Calculated properties

| crystal | space group | case | theory | remark | formation energy [eV] |
|---|---|---|---|---|---|
| Bi2FeAlO6 | R-3, #148 | neutral iron-on-bismuth antisite defect (FeBi), 40-atom cell, μi = μi(pure element) | r²SCAN+rVV10 | not the ground state | 0.6 |